{"compound": "amorphous mixed oxide of indium, gallium and zinc in the atomic proportions 1:3:6", "system": "Zn atom (bonded to 4 O; 2.60 Å from the defect) at an O vacancy with one H 2.9 Å away (charge -1; as H on metal; the missing O was bonded to 1 Ga and 3 Zn; the metals nearest to the vacant site are Zn at 1.7 Å, Ga at 1.7 Å, Zn at 1.7 Å, Zn at 2.6 Å and Zn at 2.9 Å)", "method": "r²SCAN", "remark": "such values missed their lab check; a learned potential made the glass; metals trap two of the electrons, and in HSE06 such forms are almost never as stable as charge +1", "quadrupole coupling C_Q of ⁶⁷Zn [MHz]": 26.9, "field-gradient asymmetry η": 0.78}